Calculated properties

Q: What does DFT-r2SCAN give for RbBePO4 [Pna21]?
A: The energy separation between the two highest valence bands is 0.00 eV.

Task: estimate the r2SCAN+rVV10 result for Cs3Zr2P5S18 [Cc].
Answer: energy separation between the two highest valence bands 0.00 eV

Task: estimate the r2SCAN+rVV10 result for AuTeCl7 [P-1].
Answer: energy separation between the two highest valence bands 0.24 eV

Q: What does r2SCAN+rVV10 give for Fr2RbTaTe4 [I-42m]?
A: The energy separation between the two highest valence bands is 0.00 eV.